Simulation summary

At the r²SCAN level, orthorhombic TaRuPdPt in Pmmm, #47 shows a real permittivity ε′ at 633 nm of 12 and a dielectric loss factor ε″ at 633 nm wavelength of 42.